DFT results

r²SCAN+rVV10 gives an O atom (in C6H16O4V; bonded to C and V; accepting an H bond from O; one of 2 alike) of the adsorbed product of the step O-VO(OiPr)2* + H2O → O-V(OH)2(OiPr)2* (earlier: VO(OiPr)3 binds at O-H and loses OiPr as iPrOH) on α-cristobalite SiO2(101) slab with single (Q3) silanols at a coverage of 4.9 nm⁻² (coverage 0.61 × 10¹⁴ cm⁻²) (remark: the product may have lower forms) a bond distance R(O–C) of 1.45 Å, a bond distance R(O–V) of 1.77 Å, a H···acceptor distance of the hydrogen bond accepted from O of 1.79 Å and a vertical distance above the highest heavy atom of the adsorbate-free surface of 1.4 Å.